Computed values

r2SCAN+rVV10 run on Sr4SiI4 (P21/m) finished: magnetization M = 0.00 μB per atom
r2SCAN run on MgCuZn (Imma) finished: E_form = -0.21 eV per atom